Computed values

Compound  System  Theory  Remark  Result
H2O2-induced Ge–Si bond oxidation with F⁻ participation in aqueous medium for a cluster mimicking SiGe (GeH(OH)2-SiH3)  nonconcerted oxidation, 3 additional explicit H₂O, 1 M preformed etchant complex  PBE0-D3(BJ)/SMD//B3LYP-D4  this method missed its lab check  Gibbs energy of the fifth transition state relative to the separated reactants (Ge-O forms, O-O breaks and 2 H transfers, 25 °C) 60.3 kJ/mol; Gibbs energy of the product complex relative to the separated reactants (25 °C) -437.4 kJ/mol
the aqueous cleavage of the Si-N bond of Si(NH2)3-N(SiH3)2 (a cluster model of silicon nitride) by HF with H3PO4  3 further explicit waters, etchant at 1 mol/L, its parts already together, associative path  r2SCAN-D4/SMD//B3LYP-D4  this method missed its lab check; no saddle was found, so a constrained structure stands in for it  Gibbs energy of the fifth transition state relative to the separated reactants (Si-O forms, 25 °C) -46.7 kJ/mol
H3PO4 attack on a SiF3-OSi(OH)3 cluster representing SiO2 with Si–O bond rupture in aqueous medium  4 additional explicit H₂O, etchant at 1 mol L⁻¹, associative reaction path  ωB97M-V/SMD//B3LYP-D4  this method missed its lab check; the vibrations don't confirm a saddle  Gibbs energy of the fifth transition state relative to the separated reactants (Si-O breaks, 25 °C) 40.8 kJ/mol